Computed values

According to r²SCAN+U, Ca16InV15O48 (P-1, #2) has a heat of formation of -2.91 eV/atom. At the DFT (r2SCAN) level, PtIn (C2/m, #12) shows a heat of formation of -0.57 eV/atom.